Q: What does DFT-PBEsol give for triclinic Y2Sc2Si2O9F in P1 (middle dopant–dopant configuration)?
A: The calculated widest gap near the Fermi level is 4.060 eV and the calculated gap between filled and empty levels is 0.000 eV.